Within r²SCAN0, the (100) surface plane of strontium copper sulfide (SrCu<sub>2</sub>S<sub>2</sub>) [I4/mmm, tetragonal] (d<sub>slab</sub> = 11.2 Å) is found to have an IP of 4.7 eV.